compound, symmetry, functional, remark, result
Cs3(NH3)4F3, I-43d, DFT (r2SCAN), signs depend on the cell's orientation, piezoelectric strain coefficient (d14) 5.3 pC/N
Zr₂RuPtSb₂, I-42d, DFT (r2SCAN), signs depend on the cell's orientation, piezoelectric strain coefficient (d14) 4.6 pC/N; piezoelectric strain coefficient (d36) 6.6 pC/N
Ag₂BiAlS₄, Pmn2₁, DFT (r2SCAN), signs depend on the cell's orientation, piezoelectric strain coefficient (d15) 13.5 pC/N; piezoelectric strain coefficient (d24) -26.7 pC/N; piezoelectric strain coefficient (d31) -2.8 pC/N; piezoelectric strain coefficient (d32) -6.1 pC/N; piezoelectric strain coefficient (d33) 11.7 pC/N
LiBa₄CuO₄(CO₃)₂, I-42m, DFT (r2SCAN), signs depend on the cell's orientation, piezoelectric strain coefficient (d14) 14.2 pC/N; piezoelectric strain coefficient (d36) 3.5 pC/N
ZnIn₂TeSe₃, P1, r²SCAN+rVV10 and r²SCAN, signs depend on the cell's orientation, piezoelectric strain coefficient (d21) 0.1 pC/N; piezoelectric strain coefficient (d22) 0.8 pC/N; piezoelectric strain coefficient (d23) -0.9 pC/N; piezoelectric strain coefficient (d24) -3.4 pC/N; piezoelectric strain coefficient (d25) -6.6 pC/N; piezoelectric strain coefficient (d26) 0.7 pC/N
FePdTeO₆, P4₂nm, PBEsol+U, signs depend on the cell's orientation, piezoelectric strain coefficient (d15) 3.1 pC/N; piezoelectric strain coefficient (d31) 3.3 pC/N; piezoelectric strain coefficient (d33) -4.5 pC/N
SrCaGe₂N₄, I-4, DFT (r2SCAN), signs depend on the cell's orientation, piezoelectric strain coefficient (d14) 6.6 pC/N; piezoelectric strain coefficient (d15) 2.9 pC/N; piezoelectric strain coefficient (d31) 3.4 pC/N; piezoelectric strain coefficient (d36) 69.3 pC/N
Ag₂SbBS₄, Pmn2₁, DFT (r2SCAN), signs depend on the cell's orientation, piezoelectric strain coefficient (d15) 45.9 pC/N; piezoelectric strain coefficient (d24) -39.0 pC/N; piezoelectric strain coefficient (d31) 0.8 pC/N; piezoelectric strain coefficient (d32) -3.8 pC/N; piezoelectric strain coefficient (d33) 3.7 pC/N
InSnAsSe, P3m1, r²SCAN+rVV10 and r²SCAN, signs depend on the cell's orientation, piezoelectric strain coefficient (d15) -1.2 pC/N; piezoelectric strain coefficient (d22) 0.9 pC/N; piezoelectric strain coefficient (d31) 2.6 pC/N; piezoelectric strain coefficient (d33) -6.8 pC/N
BiMg2ScO6, R3, DFT (r2SCAN), signs depend on the cell's orientation, piezoelectric strain coefficient (d11) 0.0 pC/N; piezoelectric strain coefficient (d14) -0.1 pC/N; piezoelectric strain coefficient (d15) -1.9 pC/N; piezoelectric strain coefficient (d22) -1.0 pC/N; piezoelectric strain coefficient (d31) 0.8 pC/N; piezoelectric strain coefficient (d33) 1.4 pC/N
AgAlO₂, Pna2₁, DFT (r2SCAN), signs depend on the cell's orientation, piezoelectric strain coefficient (d15) -2.6 pC/N; piezoelectric strain coefficient (d24) -11.2 pC/N; piezoelectric strain coefficient (d31) -5.0 pC/N; piezoelectric strain coefficient (d32) -4.0 pC/N; piezoelectric strain coefficient (d33) 7.9 pC/N
SrCu₂(BO₃)₂, I-42m, r²SCAN and HSE06, signs depend on the cell's orientation, piezoelectric strain coefficient (d14) -2.7 pC/N; piezoelectric strain coefficient (d36) -0.4 pC/N
gamma-MnP₄, -, DFT (r2SCAN), signs depend on the cell's orientation, piezoelectric strain coefficient (d31) -0.4 pC/N; piezoelectric strain coefficient (d32) -0.1 pC/N; piezoelectric strain coefficient (d33) 0.1 pC/N; piezoelectric strain coefficient (d35) -0.7 pC/N
LaTaN₃, Cm, DFT (r2SCAN), signs depend on the cell's orientation, piezoelectric strain coefficient (d31) -14.4 pC/N; piezoelectric strain coefficient (d32) 8.0 pC/N; piezoelectric strain coefficient (d33) 0.7 pC/N; piezoelectric strain coefficient (d35) 40.5 pC/N
Mg2MnWO6, R3, r²SCAN+U and HSE06, signs depend on the cell's orientation, piezoelectric strain coefficient (d11) 2.9 pC/N; piezoelectric strain coefficient (d14) -8.3 pC/N; piezoelectric strain coefficient (d15) 16.3 pC/N; piezoelectric strain coefficient (d22) 3.8 pC/N; piezoelectric strain coefficient (d31) 0.5 pC/N; piezoelectric strain coefficient (d33) 2.6 pC/N
Mg₂SnSiAs₄, I-4, r²SCAN+rVV10 and r²SCAN, signs depend on the cell's orientation, piezoelectric strain coefficient (d14) -3.0 pC/N; piezoelectric strain coefficient (d15) 1.0 pC/N; piezoelectric strain coefficient (d31) -0.5 pC/N; piezoelectric strain coefficient (d36) -3.5 pC/N
CrTiO3, P1, r²SCAN+U and HSE06, signs depend on the cell's orientation, piezoelectric strain coefficient (d31) 0.2 pC/N; piezoelectric strain coefficient (d32) -0.8 pC/N; piezoelectric strain coefficient (d33) 0.8 pC/N; piezoelectric strain coefficient (d34) -0.4 pC/N; piezoelectric strain coefficient (d35) -2.0 pC/N; piezoelectric strain coefficient (d36) -1.4 pC/N
monetite (CaHPO₄), P1, DFT (r2SCAN), signs depend on the cell's orientation, piezoelectric strain coefficient (d11) 0.8 pC/N; piezoelectric strain coefficient (d12) -0.2 pC/N; piezoelectric strain coefficient (d13) -0.7 pC/N; piezoelectric strain coefficient (d14) 0.6 pC/N; piezoelectric strain coefficient (d15) 0.8 pC/N; piezoelectric strain coefficient (d16) -0.6 pC/N
Cu₂CdSiTeS₃, Cm, DFT (r2SCAN), signs depend on the cell's orientation, piezoelectric strain coefficient (d11) 0.4 pC/N; piezoelectric strain coefficient (d12) 0.6 pC/N; piezoelectric strain coefficient (d13) -2.2 pC/N; piezoelectric strain coefficient (d15) 7.0 pC/N; piezoelectric strain coefficient (d24) -6.2 pC/N; piezoelectric strain coefficient (d26) -2.6 pC/N
Cu₂ZnSiSe₂S₂, Fmm2, DFT (r2SCAN), signs depend on the cell's orientation, piezoelectric strain coefficient (d15) -0.4 pC/N; piezoelectric strain coefficient (d24) 1.8 pC/N; piezoelectric strain coefficient (d31) -0.6 pC/N; piezoelectric strain coefficient (d32) 0.4 pC/N; piezoelectric strain coefficient (d33) 1.6 pC/N
AgMg₂AlTe₄, I-42m, r²SCAN+rVV10 and r²SCAN, signs depend on the cell's orientation, piezoelectric strain coefficient (d14) -7.2 pC/N; piezoelectric strain coefficient (d36) -3.9 pC/N
CrTiVSe4, Cm, r²SCAN and PBEsol+U, signs depend on the cell's orientation, piezoelectric strain coefficient (d11) -0.5 pC/N; piezoelectric strain coefficient (d12) 1.1 pC/N; piezoelectric strain coefficient (d13) 2.0 pC/N; piezoelectric strain coefficient (d15) -2.2 pC/N; piezoelectric strain coefficient (d24) 2.8 pC/N; piezoelectric strain coefficient (d26) 1.1 pC/N
Zn₂In₂S₅, R3m, r²SCAN+rVV10 and r²SCAN, signs depend on the cell's orientation, piezoelectric strain coefficient (d15) -6.6 pC/N; piezoelectric strain coefficient (d22) -0.6 pC/N; piezoelectric strain coefficient (d31) 2.1 pC/N; piezoelectric strain coefficient (d33) -13.4 pC/N
SrAs, P-6m2, r²SCAN+rVV10 and r²SCAN, signs depend on the cell's orientation, piezoelectric strain coefficient (d22) -3.8 pC/N
Cu₂WTe₄, P-42m, r²SCAN+rVV10 and r²SCAN, signs depend on the cell's orientation, piezoelectric strain coefficient (d14) 2.2 pC/N; piezoelectric strain coefficient (d36) 6.7 pC/N
As₂O₃, P2₁, r²SCAN+rVV10 and r²SCAN, signs depend on the cell's orientation, piezoelectric strain coefficient (d14) -3.8 pC/N; piezoelectric strain coefficient (d16) -0.2 pC/N; piezoelectric strain coefficient (d21) -2.0 pC/N; piezoelectric strain coefficient (d22) 9.2 pC/N; piezoelectric strain coefficient (d23) -2.6 pC/N; piezoelectric strain coefficient (d25) -5.3 pC/N
Mg₂MnSbO₆, P1, r²SCAN+U and HSE06, signs depend on the cell's orientation, piezoelectric strain coefficient (d31) 0.9 pC/N; piezoelectric strain coefficient (d32) 1.9 pC/N; piezoelectric strain coefficient (d33) -1.7 pC/N; piezoelectric strain coefficient (d34) -4.9 pC/N; piezoelectric strain coefficient (d35) 1.0 pC/N; piezoelectric strain coefficient (d36) -0.4 pC/N
GaCr₃TiSe₈, R3m, r²SCAN and PBEsol+U, signs depend on the cell's orientation, piezoelectric strain coefficient (d15) -5.4 pC/N; piezoelectric strain coefficient (d22) 0.3 pC/N; piezoelectric strain coefficient (d31) -0.1 pC/N; piezoelectric strain coefficient (d33) 0.0 pC/N
BaSn₃S₄, Pm, r²SCAN+rVV10 and r²SCAN, signs depend on the cell's orientation, piezoelectric strain coefficient (d11) -5.1 pC/N; piezoelectric strain coefficient (d12) -1.1 pC/N; piezoelectric strain coefficient (d13) -0.5 pC/N; piezoelectric strain coefficient (d15) -8.2 pC/N; piezoelectric strain coefficient (d24) -6.6 pC/N; piezoelectric strain coefficient (d26) -4.2 pC/N
Ba₃Sb₂P, P-62m, r²SCAN+rVV10 and r²SCAN, signs depend on the cell's orientation, piezoelectric strain coefficient (d11) 1.0 pC/N
stillwellite-type BaBPO₅, -, DFT (r2SCAN), signs depend on the cell's orientation, piezoelectric strain coefficient (d11) 1.4 pC/N; piezoelectric strain coefficient (d14) -4.8 pC/N
Hg₂CdS₃, Cc, r²SCAN+rVV10 and r²SCAN, signs depend on the cell's orientation, piezoelectric strain coefficient (d11) 11.2 pC/N; piezoelectric strain coefficient (d12) -11.6 pC/N; piezoelectric strain coefficient (d13) 0.4 pC/N; piezoelectric strain coefficient (d15) 15.3 pC/N; piezoelectric strain coefficient (d24) 17.0 pC/N; piezoelectric strain coefficient (d26) -20.9 pC/N